Calculated properties

We ran r2SCAN on Si substituting for In in InGa3P3Sb in Pm (1 in 4) (remark: doubtful) and found that its substitution energy is 0.78 eV.

We ran PBEsol on Cd substituting for Ga in MnCoGa2 in I4/mmm (1 in 16) and found that its substitution energy is 1.34 eV.

When a silicon atom occupying an antimony lattice site in La2Ni4SbAs3 in P-4m2, tetragonal (1-in-4 replacement) is calculated with PBEsol, the substitution energy is -0.74 eV.

When an antimony atom occupying a lead lattice site in tetragonal lead titanate in P4mm, tetragonal (1-in-8 replacement) is calculated with TM (remark: doubtful: it includes the strain energy of another functional's geometry), the substitution energy is 0.99 eV.

We ran r2SCAN+SOC on C substituting for P in Ni5ZnP in P4/mmm (1 in 4) (remark: doubtful: it includes the strain energy of another functional's geometry) and found that its substitution energy is 2.97 eV.

We ran PET-OMat-S (machine-learned potential) on an iridium atom occupying a platinum lattice site (4-fold site) in Y2Pt3CuGe4 in C222, orthorhombic (1-in-9 replacement) and found that its substitution energy is 0.53 eV.

We ran MACE-MPA-0 (machine-learned potential) on a gallium atom occupying a germanium lattice site in Cr3GeC in Cmcm, orthorhombic (1-in-6 replacement) and found that its substitution energy is 0.04 eV.

We ran r2SCAN on Y substituting for Nb in A15 Nb3Sn in Pm-3n (1 in 24) and found that its substitution energy is 0.90 eV.

We ran HSE06 on a calcium atom occupying a scandium lattice site in delafossite ScCuO2 in R-3m, rhombohedral (1-in-7 replacement) (remark: doubtful: it includes the strain energy of another functional's geometry) and found that its substitution energy is 3.47 eV.

We ran PBEsol on a platinum atom occupying a germanium lattice site (6-fold site) in Ge3N4 (germanium nitride) in I41/amd, tetragonal (1-in-12 replacement) and found that its substitution energy is 1.26 eV.

We ran r2SCAN on a ruthenium atom occupying an iridium lattice site in MgTaIrZn in F-43m, cubic (1-in-8 replacement) and found that its substitution energy is 0.96 eV.

When Ge substituting for Al in AgAlSe2O8 in C2/m (1 in 4) is calculated with LDA (remark: doubtful: it includes the strain energy of another functional's geometry), the substitution energy is 5.18 eV.